First-principles data

Q: What does PBEsol ΔSCF on r2SCAN+rVV10 geometries give for a surface Cu atom (bonded to H and 9 Cu; level with the adsorbate-free surface's top heavy atom; one of 2 alike) beside reacted AlH3(NEtMe2) (split into C4H13AlN (on Cu) and H (on Cu)) on adsorbate-free Cu(111) (surface concentration Γ = 1.14 nm⁻²) (remark: its lab check passed, but had no case like this; other products may be lower)?
A: The Cu 2p3/2 BE (vs. EF, one-point calibration to experiment) is 932.71 eV and the Cu 2p3/2 BE shift from the substrate signal is -0.10 eV.